wurtzite GaN with Zn on 6.25% of the cation sites and compensating vacancies on 2.08% of the N sites, stress-free, one quasi-random Ga45Zn3N47 cell, single domain by r2SCAN+rVV10 → clamped-ion contribution to the piezoelectric constant e33 -0.82 C/m², e33^int 1.64 C/m², C33 at fixed internal atomic coordinates 448 GPa
polar orthorhombic HfO2 (space group 29) with cation-site Ba at 3.12% and compensating O vacancies on 1.56% of the O sublattice, ε_biax = +3%, (111) film, one Hf31BaO63 SQS, monodomain, axes: 1 long, 3 along P (P = 0 in fluorite) by r2SCAN+rVV10 (remark: functionals disagree widely) → clamped-ion contribution to the piezoelectric constant e33 0.55 C/m², e33^int -2.83 C/m²
GaN (wurtzite), Er content 33.3% of cation sites, zero external stress, random alloy modelled by one Ga32Er16N48 SQS, no domain walls by r2SCAN+rVV10 → clamped-ion contribution to the piezoelectric constant e33 -0.81 C/m², e33^int 2.61 C/m², C33 at fixed internal atomic coordinates 345 GPa
wurtzite GaN co-doped with Mg (4.17% of cation sites) and Sn (4.17% of cation sites), zero external stress, random alloy modelled by one Ga44Mg2Sn2N48 SQS, no domain walls by r2SCAN+rVV10 → clamped-ion contribution to the piezoelectric constant e33 -0.83 C/m², e33^int 1.69 C/m², C33 at fixed internal atomic coordinates 450 GPa
polar orthorhombic HfO2 (space group 29) with cation-site Nd at 18.8% and compensating O vacancies on 4.69% of the O sublattice, unstressed, one Hf26Nd6O61 special quasi-random structure, single-domain, long axis labelled 1, positive 3 along the polarization relative to the fluorite parent phase by r2SCAN+rVV10 (remark: the polar phase is strongly distorted) → clamped-ion contribution to the piezoelectric constant e33 0.40 C/m², e33^int -1.21 C/m², C33 at fixed internal atomic coordinates 414 GPa
wurtzite GaN co-doped with Li (8.33% of cation sites) and Ta (8.33% of cation sites), zero external stress, random alloy modelled by one Ga40Li4Ta4N48 SQS, no domain walls by r2SCAN+rVV10 → clamped-ion contribution to the piezoelectric constant e33 -0.79 C/m², e33^int 1.66 C/m², C33 at fixed internal atomic coordinates 422 GPa
N-doped Pca2₁ ZrO2 with N substituting on 3.12% of the anion sublattice and compensating O vacancies on 1.56% of O sites, 0 GPa, relaxed Zr32O61N2 supercell, single domain, 1-axis on the long axis, 3-axis on the polarization vector as defined from cubic fluorite by r2SCAN+rVV10 → clamped-ion contribution to the piezoelectric constant e33 0.62 C/m², e33^int -1.88 C/m², C33 at fixed internal atomic coordinates 426 GPa
wurtzite AlN co-doped with Mg (8.33% of cation sites) and Ti (8.33% of cation sites), (0001) growth plane, 0% biaxial strain, one quasi-random Al40Mg4Ti4N48 simulation cell, free of domain walls by r2SCAN+rVV10 → clamped-ion contribution to the piezoelectric constant e33 -0.48 C/m², e33^int 2.31 C/m², C33 at fixed internal atomic coordinates 434 GPa
o-Hf0.5Zr0.5O2 (Pca2₁, polar) with 1.56% of O sites vacant and uncompensated, ε_biax = 0%, (111) film, one Hf16Zr16O63 SQS, monodomain, axes: 1 long, 3 along P (P = 0 in fluorite) by r2SCAN+rVV10 → clamped-ion contribution to the piezoelectric constant e33 0.65 C/m², e33^int -2.32 C/m², C33 at fixed internal atomic coordinates 429 GPa
wurtzite GaN co-doped with Ca (16.7% of cation sites) and Nb (8.33% of cation sites), zero external stress, random alloy modelled by one Ga36Ca8Nb4N48 SQS, no domain walls by r2SCAN+rVV10 → clamped-ion contribution to the piezoelectric constant e33 -0.83 C/m², e33^int 1.91 C/m², C33 at fixed internal atomic coordinates 376 GPa
polar orthorhombic (Pca21) Hf0.5Zr0.5O2 with Ba on 6.25% of the cation sites and compensating vacancies on 3.12% of the O sites, (111) film at -2% biaxial strain, one quasi-random Hf15Zr15Ba2O62 cell, single domain, axis 1 the long one and 3 along the polarization as counted from fluorite by r2SCAN+rVV10 → clamped-ion contribution to the piezoelectric constant e33 0.55 C/m², e33^int -3.03 C/m², C33 at fixed internal atomic coordinates 427 GPa
Pca2_1 Hf0.5Zr0.5O2:(Y,Sc) with 6.25% Y and 6.25% Sc on the cation sublattice and 3.12% charge-compensating V_O on the O sublattice, unstressed, one Hf14Zr14Y2Sc2O62 special quasi-random structure, single-domain, long axis labelled 1, positive 3 along the polarization relative to the fluorite parent phase by r2SCAN+rVV10 (remark: the polar phase is strongly distorted; functionals disagree widely) → clamped-ion contribution to the piezoelectric constant e33 0.41 C/m², e33^int 0.54 C/m²